Computed values

At the PBEsol level, AuZn (10-10) in P6_3/mmc, #194 (10.2 Å film) shows a mean nearest-neighbour distance of 2.581 Å, a distance between the top and bottom atomic planes of the slab of 8.456 Å and a min. internuclear distance of 2.537 Å.

According to PBE, diamond-cubic Ge (111) (16.6 Å film, hydrogen-capped) has a valence band maximum below the vacuum level of 4.43 eV.